DFT results

Calculations on the gas-phase reaction IrCp(CO)(thf) → IrCp(CO) + THF (thf: tetrahydrofuran) with a collision-limit estimate on r²SCAN-D4//PBE0-D3(BJ) (remark: not checked against measurements; a ground state's spin is unsure) yield a log10(k∞,max/s⁻¹) at 200 °C of 9.0, a log10(k∞,max/s⁻¹) at 300 °C of 10.9 and a log10(k∞,max/s⁻¹) at 400 °C of 12.1.
Calculations on the gas-phase reaction [InCl2(NH2)]2 → 2 InCl2(NH2) with a collision-limit estimate on ωB97M-V//PBE0-D3(BJ) (remark: not checked against measurements) yield a log10(k∞,max/s⁻¹) at 200 °C of -5.5, a log10(k∞,max/s⁻¹) at 300 °C of -0.8 and a log10(k∞,max/s⁻¹) at 400 °C of 2.5.